| Compound | Case | Functional | Remark | Log10 of the equilibrium fractional coverage by the intact molecule, ignoring reactions (250 °C) |
|---|---|---|---|---|
| methylated a-SiO2 representing SiOCH, with surface densities of 2.8 nm⁻² for Si-CH3 and 1.4 nm⁻² for OH | 1,3-diisopropylimidazol-2-ylidene adsorbed, 1.45 nm² supercell, gas pressure 10 Pa | transition-state theory on ωB97M-V//r²SCAN+rVV10 | not checked against measurements; one patch of a glass that a learned potential made; the slab may have a lower form | -6.5 |